Task: estimate the DD-r2SCAN result for O migration by the interstitial mechanism in diamond-cubic Ge (space group Fd-3m) (path: the lowest for long-range travel, charge 0).
Answer: migration barrier 2.10 eV

Task: estimate the r2SCAN+rVV10 result for an N atom (in C7H11HfN; bonded to 2 C and Hf, and to Hf of the surface) of the adsorbed product of the step O-H* + O-Hf(C5H5)(NMe2)2* → (O)2Hf(C5H5)(NMe2)* + HNMe2 (earlier: HfCp(NMe2)3 binds at O-H and loses NMe2 as HNMe2) on amorphous HfO2 with 6.7 OH per nm² (coverage 0.84 per nm²) (remark: one small patch, and a learned potential made the glass; the product may have lower forms).
Answer: N-C bond distance 1.47 Å, N-Hf bond distance 2.31 Å, nitrogen–hafnium bond distance to the surface 2.29 Å and z coordinate relative to the highest non-hydrogen atom of the slab without adsorbate -0.8 Å

Task: estimate the optB88-vdW//rev-vdW-DF2 result for SiH₃CH₃(ads) → SiH₂CH₃(ads) + H(ads) on Mo₃Si(110) (Si termination, F precoverage 17.7 nm⁻²) (slab area 1.35 × 10⁻¹⁴ cm² per cell) (remark: the same calculation in rev-vdW-DF2 missed its lab check on clean surfaces' barriers; the surface itself rearranges; the layer rearranges into a higher form than its reference, and a lower one may exist; it binds differently on the clean surface).
Answer: ETS(covered) − ETS(clean), both relative to the gas phase 3.18 eV

Q: What does r2SCAN+rVV10//rev-vdW-DF2 give for the elementary step SiH₄* + F* → SiH₃* + HF* on HfSi(210) with Si termination (b < c < a setting) (remark: the same calculation in rev-vdW-DF2 missed its lab check)?
A: The reaction barrier referenced to the separately adsorbed reactants is 1.80 eV.

Task: estimate the r2SCAN+rVV10 result for the band of the antisymmetric deformation of CH3 bonded to Al (4 modes per cell) at the reacting site before the step O-H* + O-AlMe2* → (O)2AlMe* + CH4 (earlier: AlMe3 monomer binds at O-H and loses Me as CH4) on amorphous InGaZnO₄ with 6.9 OH/nm² (computational cell 1.2 nm² in area) (remark: not checked against measurements; one small patch, and a learned potential made the glass; noisy force constants).
Answer: out-of-plane IR intensity per cell 2.2 km/mol

Q: What does r2SCAN+rVV10 give for the Mo(110)/wz-Al₀.₆₇Sc₀.₃₃N(0001)/Mo(110) heterostructure under short-circuit conditions (8 cation planes thick, ordered alloy with zigzag chains of the rarer cation, bcc Mo strained to fit the film, single domain, with 1/3 O added for each outermost cation at its top interface, polarized away from the top interface, at the interface that the polarization points away from) (remark: not checked against measurements; an interface reacted)?
A: The number of contacts per unit area between film N and electrode Mo atoms is 20.5 per nm², the d_min(N_film–Mo_electrode) is 1.96 Å, the ⟨d⟩ of N(film)–Mo(electrode) contacts is 2.17 Å, the number of contacts per unit area between film O and electrode Mo atoms is 6.0 per nm², the d_min(O_film–Mo_electrode) is 2.10 Å and the ⟨d⟩ of O(film)–Mo(electrode) contacts is 2.21 Å.

Q: What does r2SCAN-D4/SMD//B3LYP-D4 give for the Si–O scission in Si(OH)₃–OAl(OH)₃⁻ by H₃PO₄ in aqueous solution (cluster model for Al-bearing silicate) (1 M etchant, 3 more waters treated explicitly, associative channel) (remark: this method missed its lab check; includes the metal's uptake of water; the metal may hold too few waters; forms with a further bridge, which can be much lower, were left out)?
A: The relative Gibbs energy of TS1 (Si-O formation, 25 °C, separated reactants taken as zero) is 32.1 kJ/mol and the Gibbs free energy at 25 °C of adduct intermediate Int1 referenced to the infinitely separated reactants is 20.8 kJ/mol.

Task: estimate the LC-ωPBE-D3(BJ)/SMD//B3LYP-D4 result for breaking of the Si-O bond in SiF₃-OAl(OH)₃⁻ by HF₂⁻ in aqueous solution, with the anion as a cluster model of a silicate of Al (1 M etchant, 3 more waters treated explicitly, associative channel) (remark: this method missed its lab check; continuum solvation is poor at so high a charge; another path, with a much lower barrier, may be taken instead; the metal has fewer neighbors than in many solids, so may react far more easily than its film; the metal may hold too few waters; forms with a further bridge, which can be much lower, were left out).
Answer: Δ‡G at 25 °C (greatest increase from the reactants or any preceding local minimum) 41.1 kJ/mol and base-10 logarithm of the per-bond Eyring rate in s⁻¹ at 25 °C and an etchant concentration of 1 mol L⁻¹ 5.6

Task: estimate the r2SCAN+rVV10//rev-vdW-DF2 result for the reaction Zr(CH3O)(MeCp)2(CH3)* → Zr(cyclo[C(CH2)CHCHCHCH])(CH3O)(MeCp)(CH3)* + H* on Si-terminated ZrSi2(021) (axes c < a < b) (remark: this method puts whole depositions too far uphill).
Answer: ΔrE for separately adsorbed species -0.04 eV

Q: What does ωB97M-V/SMD//B3LYP-D4 give for the first intermediate in the aqueous cleavage of the Si-Si bond of Si(OH)F-Si on an edge of a ten-atom cage cut from silicon and capped with H, as on a (100) face (a cluster model of silicon) by F⁻ with NH4⁺ (3 further explicit waters, etchant at 1 mol/L, its parts already together, associative path; at this point: adduct)?
A: The WBI of the Si–Si bond to the leaving group is 0.89, the IAO atomic charge at the Si centre is 1.21 e and the charge of the departing Si atom in the intrinsic atomic orbital basis is -0.04 e.

Q: What does r2SCAN molecular dynamics give for a recoiling P atom in InP (space group F-43m) (bonded to 4 In, 144-atom cell at 0 K, kicked about 3° off [110], 33° from pointing at a bonded neighbour, on a line that passes 0.2 Å from the P atom 4.2 Å ahead, one trajectory after a recoil of 17.2 eV)?
A: The number of surviving In vacancies is 0.00, the number of surviving P vacancies is 1, the number of displaced atoms remaining (interstitial, off-site or antisite) is 2, the N_repl (same-species replacements) is 0.00 and the final distance of the primary recoil atom from its original lattice site is 5.3 Å.

Task: estimate the LAK on r2SCAN geometries result for an O atom (bonded to 4 In at 2.11 to 2.47 Å) in amorphous indium gallium zinc oxide with an atomic ratio of In:Ga:Zn = 2:1:3 (non-defective cell, melt-quench realization 6) (remark: such values missed their lab check; a learned potential made the glass; the sign means little, as η is near 1).
Answer: nuclear quadrupole coupling constant C_Q of ¹⁷O -1.44 MHz

Task: estimate the DD-r2SCAN result for a vacancy of O next to a vacancy of O in HfZrO4 (space group Pc) (on the O site with 2 Hf + 2 Zr neighbours at a mean 2.19 Å and the O site with 2 Hf + 2 Zr neighbours at a mean 2.19 Å, net spin 1 μB at charge +1 and 0 μB at charge 0, in a metastable form at charge +1).
Answer: offset ΔQ of the potential energy curve minima for charge states +1 and 0 2.70 amu^½ Å and max. atomic displacement, +1/0 0.14 Å

Q: What does binary-encounter-Bethe (BEB) theory on G0W0 levels//ωB97X-D3(BJ) give for gaseous MoMeF3 (name: trifluoro(methyl)molybdenum) (remark: not checked against measurements)?
A: The Maxwellian electron-impact ionization rate coefficient at Te = 2 eV is 1.7e-16 m³/s, the Maxwellian electron-impact ionization rate coefficient at Te = 3 eV is 1.5e-15 m³/s, the Maxwellian electron-impact ionization rate coefficient at Te = 5 eV is 1.1e-14 m³/s and the Maxwellian electron-impact ionization rate coefficient at Te = 10 eV is 6.4e-14 m³/s.

Task: estimate the r2SCAN on r2SCAN+rVV10 geometries result for one triplet O2 molecule in amorphous ZrSiO4 (at one cell's bottleneck, in a ring of 1 Zr, 5 Si and 6 O atoms, centred 1.55 Å from the nearest atom of the undisturbed glass, closest contact O to Zr 2.33 Å) (remark: not checked against measurements; a learned potential made the glass; the search can miss sites where the gas takes an electron or reacts; a lower path may be missing).
Answer: energy barrier for permeation from the gas phase to the highest saddle point on the most favourable path through the glass 2.32 eV and diffusion activation energy ED (maximum along the most favourable pathway through the glass, measured from the most stable site) 2.21 eV

Q: What does r2SCAN with semicore states give for a Zn atom (bonded to 5 O at 2.00 to 2.20 Å) in amorphous In-Ga-Zn oxide (In:Ga:Zn = 4:1:1) (defect-free, quenched sample 6) (remark: such values missed their lab check; a learned potential made the glass)?
A: The ⁶⁷Zn NMR quadrupolar coupling parameter C_Q is -12.0 MHz.

Q: What does r2SCAN+rVV10 give for an N atom (bonded to 2 C and Hf, and to In of the surface; one of 2 alike) of intact adsorbed HfCp(NMe2)3 on bare (111) slab of bixbyite-phase In₂O₃ (at a coverage of 0.56/nm²) (remark: at best metastable, as a reacted form is lower)?
A: The N-C bond distance is 1.47 Å, the N-Hf bond distance is 2.27 Å, the nitrogen–indium bond distance to the surface is 2.32 Å and the z coordinate relative to the highest non-hydrogen atom of the slab without adsorbate is 1.3 Å.

Q: What does PBE0-D3(BJ) on r2SCAN+rVV10 geometries give for the reaction Si-O + HCl → Si-Cl + H-O of one molecule with one Si-O bond in amorphous-phase Hf₂Si₂O₅N₂ (at one 1.6 Å bond picked for a low transition state and for a low product, with the attacked Si bonded to 3 O and 1 N, and the leaving O to 1 Si and 1 Hf at an angle of 137° to the bond) (remark: barely checked against measurements; a learned potential made the glass; probably about 0.2 eV too low, to judge by coupled cluster on molecules; the search is unsure in glasses with a metal; includes the molecule's move from another atom, where it may react more easily; the attacked bond doesn't fully break; a higher saddle may lie on the way)?
A: The transition-state energy above the molecule's lowest state beside the bond is 0.39 eV.

Q: What does harmonic transition-state theory on optB88-vdW//rev-vdW-DF2 give for the reaction Ru(Me-amd)2(CO)* → Ru(Me-amd)2* + CO* on Al/Ru-terminated RuAl(110) (Me-amd: N,N'-dimethylacetamidinate) (remark: the same calculation in rev-vdW-DF2 missed its lab check on barriers; the saddle has no imaginary mode on a rigid slab; the barrier may be too low, as DFT didn't follow the whole path)?
A: The log10 of the forward rate constant in s⁻¹ at 200 °C is 12.5, the log10 of the forward rate constant in s⁻¹ at 300 °C is 12.7, the log10 of the forward rate constant in s⁻¹ at 400 °C is 12.8 and the log10 kb (s⁻¹ per site, unit coverages) at 300 °C is 4.9.

Q: What does transition-state theory with Eckart tunneling on r2SCAN-D4//ωB97X-D3(BJ) give for the gas-phase conversion of Ta(OH)₃I₂ to Ta(OH)₄I via protonolysis by H₂O with release of HI (remark: the same calculation in ωB97M-V missed its lab check on rates; overstated, as the saddle lies below the reactants)?
A: The common logarithm of the high-pressure limiting rate coefficient in cm³ molecule⁻¹ s⁻¹ at 100 °C is -11.1, the common logarithm of the high-pressure limiting rate coefficient in cm³ molecule⁻¹ s⁻¹ at 200 °C is -11.8, the common logarithm of the high-pressure limiting rate coefficient in cm³ molecule⁻¹ s⁻¹ at 300 °C is -12.2 and the common logarithm of the high-pressure limiting rate coefficient in cm³ molecule⁻¹ s⁻¹ at 400 °C is -12.4.

Task: estimate the r²SCAN result for an added sulfur atom in amorphous WN (in one cell, at the highest saddle of the easiest endless path, with nearby atoms N 2.31, W 2.33, W 2.36, N 2.39, W 2.42, N 2.57, N 2.59, W 2.64, W 2.84 Å away, without zero-point energy) (remark: not checked against measurements; an unconverged hop may be higher; for H in metallic glasses such barriers are mostly above the measured ones; a learned potential made the glass).
Answer: per-atom activation energy of the permeation coefficient with spin-triplet S₂ gas as the reference 3.65 eV and Ea,diff 4.71 eV

Task: estimate the r²SCAN result for the v_Se-O_Se complex in 2H-Se₂W (2H polytype, at the measured lattice, charge -1, Cs but nearly C3v symmetry, local vibrational mode: the 2nd highest of 3).
Answer: harmonic vibrational frequency 493 cm-1 and harmonic wavenumber after ¹⁶O → ¹⁸O isotopic substitution of the defect's oxygen 466 cm-1

Q: What does HSE06 give for the Si_Al-Ga_Al complex in θ-Al₂O₃ (most stable geometry for each charge state) (remark: not checked against measurements)?
A: The defect level E(+1/-1) − Ev, hydrostatic strain with ΔV/V₀ = -1.5% is 5.863 eV, the defect level E(+1/-1) − Ev, hydrostatic strain with ΔV/V₀ = +1.5% is 5.752 eV, the (+1/-1) charge transition level above the VBM at -2% biaxial strain in the (001) plane is 5.836 eV, the (+1/-1) charge transition level above the VBM at +2% biaxial strain in the (001) plane is 5.753 eV, the ε(+1/-1) − E_VBM under [100] uniaxial stress at -1% strain is 5.843 eV and the ε(+1/-1) − E_VBM under [100] uniaxial stress at +1% strain is 5.772 eV.

Q: What does PBE0-D3(BJ)/SMD//B3LYP-D4 with no outer waters give for the aqueous equilibrium [Al(H2O)6]³⁺ + C8H4O4²⁻ ⇌ [Al(C8H4O4)(H2O)4]⁺ + 2 H2O (ligand, in any protonation state: phthalate) (remark: the same calculation in ωB97M-V/SMD missed its lab check; the method's mean absolute error on like measurements is 10.0 log units)?
A: The log₁₀ K_bind (25 °C) is 21.8.